First-principles data

According to DFT (LDA), triclinic CsSnS₃(110) surface in P1̄, triclinic (14.4 Å film) (remark: doubtful: it includes the strain energy of another functional's geometry) has a surface energy per unit area of 0.22 J/m^2. At the DFT-r2SCAN level, monoclinic Ta₂SnO₆(010) surface in C2/m, monoclinic (3.8 Å film) shows an electron affinity χ of 3.68 eV.